First-principles data

formula, space group, system, method, remark, result
Sn2Te5, C2/m, at 300 kelvin, r²SCAN+rVV10, -, median speed of heat-carrying phonons along the lowest-κ direction 0.86 km s⁻¹; median lifetime of heat-carrying phonons along the direction of lowest thermal conductivity 17 ps
Na2ZnGeO4, Pc, -, DFT-r2SCAN, signs depend on the cell's orientation, linear electro-optic coefficient r51 0.11 pm/V; linear electro-optic coefficient r23 -0.09 pm/V; linear electro-optic coefficient r33 -0.03 pm/V; linear electro-optic coefficient r21 0.01 pm/V